First-principles data

| formula | space group | method | remark | energy relative to the P213 phase [meV per atom] |
|---|---|---|---|---|
| AlPt | C2/m | DFT (LDA) | doubtful: it includes the strain energy of another functional's geometry | 71.99 |